Calculated properties

Task: estimate the r²SCAN+rVV10 result for Rb2CaThSe4 (rubidium calcium thorium selenide) (P2/m, monoclinic).
Answer: Rb 4p PDOS per atom integrated over occupied states 6.0, occupied Rb 4p band center relative to the valence band maximum -10.26 eV, Th 6d PDOS per atom integrated over occupied states 2.3, Th 5f PDOS per atom integrated over occupied states 0.6, occupied Th 5f band center relative to the valence band maximum -0.82 eV and Se 4p PDOS per atom integrated over occupied states 5.0

Q: What does r2SCAN give for KH2PO4 (I-42d)?
A: The O 2p PDOS per atom integrated over occupied states is 5.1 and the occupied O 2p band center relative to the valence band maximum is -2.37 eV.

Task: estimate the r2SCAN result for Y6Ga2O (yttrium gallium oxide) (P2_1/c, monoclinic).
Answer: O 2p PDOS per atom integrated over occupied states 4.9 and occupied O 2p band centre relative to E_F -5.69 eV

Q: What does r2SCAN give for intermetallic La5Mg8Sn8 (C2/m, monoclinic)?
A: The Sn 5p PDOS per atom integrated over occupied states is 3.7 and the occupied Sn 5p band centre relative to E_F is -2.32 eV.